DFT results

[r2SCAN+rVV10] ZnSn4Te5 [P3m1], (01-14) surface: surface energy = 0.36 J/m2
[DFT (r2SCAN)] C₃LiN₁₅Na₈ [No. 160], (101̄0) surface plane (remark: may be polar): surface energy = 0.55 J/m2
[DFT (r2SCAN)] Te2Se [P21212], (021) surface: surface energy = 0.08 J/m2
[r2SCAN+rVV10] In3SnO6 [Ia-3], (111) surface: surface energy = 0.68 J/m2
[r2SCAN+rVV10] Ca3PbTe4 [Pm-3m], (110) surface: surface energy = 0.59 J/m2
[DFT (r2SCAN)] intermetallic MnZn₃ [No. 194], (213̄0) surface plane: surface energy = 1.17 J/m2
[DFT (r2SCAN)] VO2 [Pbcn], (110) surface: surface energy = 1.05 J/m2
[DFT (r2SCAN)] C₉CaN₁₈Na₁₂Sr₂ [No. 164], (0001) surface plane: surface energy = 0.75 J/m2
[DFT (r2SCAN)] AlBiCaO₆Ti [No. 7], (001) surface plane (remark: may be polar): surface energy = 1.25 J/m2
[r2SCAN+rVV10] ClF₆Sb [No. 12], (111̄) surface plane: surface energy = 0.12 J/m2
[DFT (r2SCAN)] tantalum cobalt aluminum germanide (Ta₁₀Co₁₀AlGe₉) [No. 81], (001) surface plane, non-spin-polarized: surface energy = 2.77 J/m2
[DFT (r2SCAN)] lutetium nickel borocarbide [No. 139], (112) surface plane, non-spin-polarized: surface energy = 1.79 J/m2
[DFT (r2SCAN)] lanthanum aluminum silicide (LaAl₂Si₂) [No. 164], (011̄2) surface plane: surface energy = 0.89 J/m2
[DFT (PBEsol)] B₄NbNi₂RuTa₂ [No. 25], (010) surface plane, non-spin-polarized: surface energy = 3.21 J/m2
[r2SCAN+rVV10] mercury cadmium selenide (HgCd₃Se₄) [No. 115], (001) surface plane: surface energy = 0.26 J/m2
[DFT (PBEsol)] zirconium cobalt antimonide (Zr₅CoSb₃) [No. 193], (112̄0) surface plane, non-spin-polarized: surface energy = 1.47 J/m2
[DFT (r2SCAN)] B₄C₃W₅ [No. 187], (101̄2) surface plane: surface energy = 3.94 J/m2
[DFT (r2SCAN)] yttrium bismuth molybdenum oxide (YBi₇Mo₄O₂₄) [No. 1], (011) surface plane: surface energy = 0.58 J/m2
[DFT (r2SCAN)] intermetallic ZnAl₃ [No. 221], (111) surface plane: surface energy = 0.83 J/m2
[DFT (r2SCAN)] C₇Cr₉N₂ [No. 38], (010) surface plane, non-spin-polarized: surface energy = 3.65 J/m2
[DFT (r2SCAN)] aluminum chloride [No. 214], (100) surface plane: surface energy = 0.12 J/m2
[DFT (r2SCAN)] Cu5S2Cl3 [Cm], (20-1) surface: surface energy = 0.11 J/m2
[DFT (r2SCAN)] CaCuLiS₄Si [No. 7], (110) surface plane: surface energy = 0.39 J/m2
[DFT (r2SCAN)] calcium nickel copper phosphide (CaNiCuP₂) [No. 129], (102) surface plane, non-spin-polarized: surface energy = 0.90 J/m2